the study of a defect (r2SCAN+rVV10, against HSE06's band edges) gives a Ge atom occupying an As lattice site (GeAs) in PbAs2O6 (space group No. 162) a formation energy of the defect with the Fermi level at mid-gap, under growth conditions that favour it of -0.08 eV. the study of a defect (r2SCAN+rVV10, against HSE06's band edges) predicts that Ni at an interstitial site (Ni_i) in HgCd2Te3 (space group No. 9) has a formation energy of the defect with the Fermi level at mid-gap, under growth conditions that favour it of 1.59 eV and an interstitial formation energy at mid-gap (elemental reference) of 1.48 eV. the study of a defect (r2SCAN, against HSE06's band edges) predicts that a Rh atom occupying a Si lattice site (RhSi) in 9R-barium metasilicate has a formation energy of the defect with the Fermi level at mid-gap, under growth conditions that favour it of -2.30 eV. the study of a defect (r2SCAN, against HSE06's band edges) gives Mg at an interstitial site (Mg_i) in cubic zirconium tungstate (space group No. 198) a formation energy of the defect with the Fermi level at mid-gap, under growth conditions that favour it of 0.30 eV and an interstitial formation energy at mid-gap (elemental reference) of -4.08 eV. the study of a defect (r2SCAN, against HSE06's band edges) gives N at an interstitial site (N_i) in ordered Cd0.5Zn0.5SiP2 (space group No. 82) a formation energy of the defect with the Fermi level at mid-gap, under growth conditions that favour it of 3.11 eV and an interstitial formation energy at mid-gap (elemental reference) of 1.28 eV. the study of a defect (r2SCAN, against HSE06's band edges) predicts that Ni at an interstitial site (Ni_i) in ordered In0.5GaAl0.5O3 (space group No. 15) has a formation energy of the defect with the Fermi level at mid-gap, under growth conditions that favour it of 1.36 eV and an interstitial formation energy at mid-gap (elemental reference) of 1.36 eV. the study of a defect (r2SCAN, against HSE06's band edges, with one trapped carrier's self-interaction removed) predicts that H at an interstitial site (H_i) in PbBiVO5 (space group No. 12) has a formation energy of the defect with the Fermi level at mid-gap, under growth conditions that favour it of 0.36 eV. the study of a defect (r2SCAN, against HSE06's band edges, with one trapped carrier's self-interaction removed) gives Li at an interstitial site (Li_i) in SnTa2O6 (space group No. 15) a formation energy of the defect with the Fermi level at mid-gap, under growth conditions that favour it of 1.07 eV and an interstitial formation energy at mid-gap (elemental reference) of -1.31 eV. the study of a defect (r2SCAN+rVV10, against HSE06's band edges) predicts that an As atom occupying a Se lattice site (AsSe) in ordered Sb2Se1.5S1.5 (space group No. 26) has a formation energy of the defect with the Fermi level at mid-gap, under growth conditions that favour it of 0.55 eV. the study of a defect (r2SCAN, against HSE06's band edges) gives an In atom occupying a Ge lattice site (InGe) in ordered Ge0.75Si0.25 (space group No. 115) a formation energy of the defect with the Fermi level at mid-gap, under growth conditions that favour it of 0.59 eV and a formation energy of the defect on its preferred site (Fermi level at midgap, most favourable chemical potentials) of 0.59 eV. the study of a defect (r2SCAN+rVV10, against HSE06's band edges) predicts that a Sn atom occupying a Se lattice site (SnSe) in ordered Sb2Se2.625S0.375 (space group No. 2) has a formation energy of the defect with the Fermi level at mid-gap, under growth conditions that favour it of 1.38 eV. the study of a defect (r2SCAN, against HSE06's band edges) gives Sn on Te's site in SrTe3O8 (space group P42/m) a formation energy of the defect with the Fermi level at mid-gap, under growth conditions that favour it of 1.58 eV. the study of a defect (r2SCAN, against HSE06's band edges) predicts that interstitial F in Cu2Al2Se3S (space group C2) has a formation energy of the defect with the Fermi level at mid-gap, under growth conditions that favour it of 0.92 eV and an interstitial formation energy at mid-gap (elemental reference) of -3.38 eV. the study of a defect (r2SCAN, against HSE06's band edges, with one trapped carrier's self-interaction removed) predicts that a Rh atom occupying a W lattice site (RhW) in Zn2WO4 (space group No. 15) has a formation energy of the defect with the Fermi level at mid-gap, under growth conditions that favour it of 5.89 eV and a formation energy of the defect on its preferred site (Fermi level at midgap, most favourable chemical potentials) of 5.89 eV. the study of a defect (r2SCAN, against HSE06's band edges) predicts that a vanadium atom occupying a Th lattice site in Th2Se5 (space group No. 60) has a formation energy of the defect with the Fermi level at mid-gap, under growth conditions that favour it of 1.39 eV. the study of a defect (r2SCAN, against HSE06's band edges, with one trapped carrier's self-interaction removed) gives an O-site vacancy (VO) in orthorhombic BTO a formation energy of the defect with the Fermi level at mid-gap, under growth conditions that favour it of -2.63 eV. the study of a defect (r2SCAN, against HSE06's band edges) gives Co at an interstitial site (Co_i) in stannite CZTS a formation energy of the defect with the Fermi level at mid-gap, under growth conditions that favour it of 1.93 eV and an interstitial formation energy at mid-gap (elemental reference) of 1.68 eV. the study of a defect (r2SCAN, against HSE06's band edges) predicts that a Ni atom occupying a B lattice site (NiB) in magnesium boron nitride (Mg3BN3) (space group No. 123) has a formation energy of the defect with the Fermi level at mid-gap, under growth conditions that favour it of 1.26 eV and a formation energy of the defect on its preferred site (Fermi level at midgap, most favourable chemical potentials) of 1.26 eV. the study of a defect (r2SCAN+rVV10, against HSE06's band edges) gives interstitial C in Ag2HgGeTeS3 (space group Cm) a formation energy of the defect with the Fermi level at mid-gap, under growth conditions that favour it of 3.48 eV and an interstitial formation energy at mid-gap (elemental reference) of 3.48 eV. the study of a defect (r2SCAN, against HSE06's band edges) predicts that interstitial Al in AgZn3InS5 (space group P1) has a formation energy of the defect with the Fermi level at mid-gap, under growth conditions that favour it of 3.49 eV and an interstitial formation energy at mid-gap (elemental reference) of 1.22 eV. the study of a defect (r2SCAN, against HSE06's band edges) predicts that Fe at an interstitial site (Fe_i) in c-zirconium(IV) nitride (space group No. 220) has a formation energy of the defect with the Fermi level at mid-gap, under growth conditions that favour it of 5.58 eV and an interstitial formation energy at mid-gap (elemental reference) of 5.28 eV. the study of a defect (r2SCAN+rVV10, against HSE06's band edges) predicts that a Be atom occupying a Si lattice site (BeSi) in SiSeS (space group No. 14) has a formation energy of the defect with the Fermi level at mid-gap, under growth conditions that favour it of 1.80 eV. the study of a defect (r2SCAN, against HSE06's band edges, with one trapped carrier's self-interaction removed) predicts that a Si atom occupying a P lattice site (SiP) in zinc-blende aluminum phosphide has a formation energy of the defect with the Fermi level at mid-gap, under growth conditions that favour it of 1.37 eV. the study of a defect (r2SCAN+rVV10, against HSE06's band edges) gives a S atom occupying a Cl lattice site (SCl) in C6H4B2N2SeCl6 (space group No. 15) a formation energy of the defect with the Fermi level at mid-gap, under growth conditions that favour it of 1.76 eV. the study of a defect (r2SCAN, against HSE06's band edges) predicts that Fe at an interstitial site (Fe_i) in Cu2HgSnTeS3 (space group No. 8) has a formation energy of the defect with the Fermi level at mid-gap, under growth conditions that favour it of 1.49 eV and an interstitial formation energy at mid-gap (elemental reference) of 1.00 eV. the study of a defect (r2SCAN, against HSE06's band edges) gives Se at an interstitial site (Se_i) in α-magnesium sesquicarbide a formation energy of the defect with the Fermi level at mid-gap, under growth conditions that favour it of 5.58 eV and an interstitial formation energy at mid-gap (elemental reference) of 2.63 eV. the study of a defect (r2SCAN+rVV10, against HSE06's band edges) predicts that a Ga atom occupying a C lattice site (GaC) in MgC20N2F28 (space group No. 2) has a formation energy of the defect with the Fermi level at mid-gap, under growth conditions that favour it of 5.27 eV. the study of a defect (r2SCAN+rVV10, against HSE06's band edges) predicts that Ta on Bi's site in BiS2 (space group C2/m) has a formation energy of the defect with the Fermi level at mid-gap, under growth conditions that favour it of 2.16 eV. the study of a defect (r2SCAN, against HSE06's band edges) gives an In atom occupying a Ge lattice site (InGe) in BeZnGe2As4 (space group No. 121) a formation energy of the defect with the Fermi level at mid-gap, under growth conditions that favour it of 0.31 eV. the study of a defect (r2SCAN, against HSE06's band edges) gives In on Si's site in Ag6SiO4(SO4) (space group I41/amd) a formation energy of the defect with the Fermi level at mid-gap, under growth conditions that favour it of 2.22 eV and a formation energy of the defect on its preferred site (Fermi level at midgap, most favourable chemical potentials) of 2.22 eV. the study of a defect (r2SCAN, against HSE06's band edges) gives Br at an interstitial site (Br_i) in layered perovskite lanthanum dititanate (space group No. 4) a formation energy of the defect with the Fermi level at mid-gap, under growth conditions that favour it of 5.21 eV and an interstitial formation energy at mid-gap (elemental reference) of 4.13 eV. the study of a defect (r2SCAN, against HSE06's band edges, with one trapped carrier's self-interaction removed) predicts that a Sc atom occupying a Ti lattice site (ScTi) in defect spinel Zn2Ti3O8 has a formation energy of the defect with the Fermi level at mid-gap, under growth conditions that favour it of 0.74 eV and a formation energy of the defect on its preferred site (Fermi level at midgap, most favourable chemical potentials) of 0.74 eV.